gaseous CuCl(N2), name: chloro(dinitrogen)copper by G0W0@ωB97X-D3(BJ)//ωB97X-D3(BJ) (remark: not checked against measurements) -> binding energy of occupied level 1, counted from the highest, with levels of like energy grouped 9.9 eV, binding energy of occupied level 2, counted from the highest, with levels of like energy grouped 10.2 eV, binding energy of occupied level 3, counted from the highest, with levels of like energy grouped 11.2 eV, binding energy of occupied level 4, counted from the highest, with levels of like energy grouped 11.7 eV, binding energy of occupied level 5, counted from the highest, with levels of like energy grouped 12.0 eV, binding energy of occupied level 6, counted from the highest, with levels of like energy grouped 17.9 eV
gaseous MgCp(SiMe3), name: (cyclopentadienyl)(trimethylsilyl)magnesium by G0W0@ωB97X-D3(BJ)//ωB97X-D3(BJ) -> binding energy of occupied level 1, counted from the highest, with levels of like energy grouped 8.1 eV
gaseous Pd(PF3)3, name: tris(trifluorophosphine)palladium by G0W0@ωB97X-D3(BJ)//ωB97X-D3(BJ) (remark: not checked against measurements) -> binding energy of occupied level 1, counted from the highest, with levels of like energy grouped 9.6 eV, binding energy of occupied level 2, counted from the highest, with levels of like energy grouped 9.9 eV, binding energy of occupied level 3, counted from the highest, with levels of like energy grouped 10.8 eV, binding energy of occupied level 4, counted from the highest, with levels of like energy grouped 13.7 eV, binding energy of occupied level 5, counted from the highest, with levels of like energy grouped 14.4 eV, binding energy of occupied level 6, counted from the highest, with levels of like energy grouped 16.0 eV
gaseous GaMe3(NMe3), name: trimethyl(trimethylamine)gallium by G0W0@ωB97X-D3(BJ)//ωB97X-D3(BJ) -> binding energy of occupied level 1, counted from the highest, with levels of like energy grouped 9.0 eV
gaseous ReOF5, name: pentafluorooxorhenium by G0W0@ωB97X-D3(BJ)//ωB97X-D3(BJ) (remark: not checked against measurements) -> binding energy of occupied level 1, counted from the highest, with levels of like energy grouped 14.8 eV, binding energy of occupied level 2, counted from the highest, with levels of like energy grouped 15.0 eV, binding energy of occupied level 3, counted from the highest, with levels of like energy grouped 15.5 eV, binding energy of occupied level 4, counted from the highest, with levels of like energy grouped 16.3 eV, binding energy of occupied level 5, counted from the highest, with levels of like energy grouped 17.0 eV, binding energy of occupied level 6, counted from the highest, with levels of like energy grouped 18.1 eV
gaseous THF, name: tetrahydrofuran by G0W0@ωB97X-D3(BJ)//ωB97X-D3(BJ) -> binding energy of occupied level 1, counted from the highest, with levels of like energy grouped 9.8 eV, binding energy of occupied level 2, counted from the highest, with levels of like energy grouped 11.6 eV, binding energy of occupied level 3, counted from the highest, with levels of like energy grouped 12.3 eV, binding energy of occupied level 4, counted from the highest, with levels of like energy grouped 12.7 eV, binding energy of occupied level 5, counted from the highest, with levels of like energy grouped 14.3 eV, binding energy of occupied level 6, counted from the highest, with levels of like energy grouped 15.0 eV
gaseous CuCp(NMe3), name: (cyclopentadienyl)(trimethylamine)copper by G0W0@ωB97X-D3(BJ)//ωB97X-D3(BJ) (remark: not checked against measurements) -> binding energy of occupied level 1, counted from the highest, with levels of like energy grouped 6.7 eV, binding energy of occupied level 2, counted from the highest, with levels of like energy grouped 7.9 eV, binding energy of occupied level 3, counted from the highest, with levels of like energy grouped 8.6 eV, binding energy of occupied level 4, counted from the highest, with levels of like energy grouped 9.2 eV, binding energy of occupied level 5, counted from the highest, with levels of like energy grouped 11.2 eV, binding energy of occupied level 6, counted from the highest, with levels of like energy grouped 12.0 eV
gaseous La(SiH3)3, name: tris(silyl)lanthanum by G0W0@ωB97X-D3(BJ)//ωB97X-D3(BJ) (remark: not checked against measurements) -> binding energy of occupied level 1, counted from the highest, with levels of like energy grouped 8.3 eV, binding energy of occupied level 2, counted from the highest, with levels of like energy grouped 8.5 eV, binding energy of occupied level 3, counted from the highest, with levels of like energy grouped 8.9 eV, binding energy of occupied level 4, counted from the highest, with levels of like energy grouped 11.8 eV, binding energy of occupied level 5, counted from the highest, with levels of like energy grouped 12.3 eV, binding energy of occupied level 6, counted from the highest, with levels of like energy grouped 12.7 eV
gaseous Sn(hmds)2, name: bis(bis(trimethylsilyl)amido)tin by G0W0@ωB97X-D3(BJ)//ωB97X-D3(BJ) -> binding energy of occupied level 1, counted from the highest, with levels of like energy grouped 8.1 eV
gaseous RuF2(NH2), name: amidodifluororuthenium by G0W0@ωB97X-D3(BJ)//ωB97X-D3(BJ) (remark: not checked against measurements; a ground state's spin is unsure) -> binding energy of occupied level 1, counted from the highest, with levels of like energy grouped 9.1 eV, binding energy of occupied level 2, counted from the highest, with levels of like energy grouped 9.5 eV, binding energy of occupied level 3, counted from the highest, with levels of like energy grouped 9.8 eV, binding energy of occupied level 4, counted from the highest, with levels of like energy grouped 9.9 eV, binding energy of occupied level 5, counted from the highest, with levels of like energy grouped 10.2 eV, binding energy of occupied level 6, counted from the highest, with levels of like energy grouped 11.7 eV
gaseous HfMeF, name: fluoro(methyl)hafnium by G0W0@ωB97X-D3(BJ)//ωB97X-D3(BJ) (remark: not checked against measurements; the spin-orbit correction may lower a closed shell slightly too much) -> binding energy of occupied level 1, counted from the highest, with levels of like energy grouped 7.0 eV, binding energy of occupied level 2, counted from the highest, with levels of like energy grouped 10.6 eV, binding energy of occupied level 3, counted from the highest, with levels of like energy grouped 14.2 eV, binding energy of occupied level 4, counted from the highest, with levels of like energy grouped 14.2 eV, binding energy of occupied level 5, counted from the highest, with levels of like energy grouped 14.9 eV, binding energy of occupied level 6, counted from the highest, with levels of like energy grouped 15.5 eV
gaseous W(NtBu)(NMe2)2, name: (tert-butylimido)bis(dimethylamido)tungsten by G0W0@ωB97X-D3(BJ)//ωB97X-D3(BJ) (remark: not checked against measurements) -> binding energy of occupied level 1, counted from the highest, with levels of like energy grouped 5.7 eV, binding energy of occupied level 2, counted from the highest, with levels of like energy grouped 8.4 eV, binding energy of occupied level 3, counted from the highest, with levels of like energy grouped 8.9 eV, binding energy of occupied level 4, counted from the highest, with levels of like energy grouped 9.3 eV, binding energy of occupied level 5, counted from the highest, with levels of like energy grouped 11.6 eV, binding energy of occupied level 6, counted from the highest, with levels of like energy grouped 12.0 eV